stannite CuZn₂GaSe₄ (I4̄2m, No. 121), magnesium replacing copper, on 1 of 4 sublattice sites
functional: PBE
remark: doubtful: it includes the strain energy of another functional's geometry
substitution energy: -0.75 eV

WMoSe4 (Pmmn)
functional: LDA
hole mass (harmonic mean over directions): 0.910 m_e